First-principles data

compound & system & theory & isotropic hyperfine parameter A_iso of ¹⁴N [MHz] & ¹⁴N anisotropic hyperfine constant b (A∥ = a + 2b) [MHz] & e²Qq/h (¹⁴N) [MHz] & integrated spin magnetization in the atom's Voronoi volume [electrons] \\
\hline
2H-AlN & Al_N center, charge 0, spin 1, about C3v symmetry, nucleus: N with 4 Al at 1.85 to 1.90 Å, 3.1 Å from the atom with the most spin, mean of 3 alike & DD-PBE0 on HSE06 geometries & 1.24 & 0.40 & -0.88 & 0.015 \\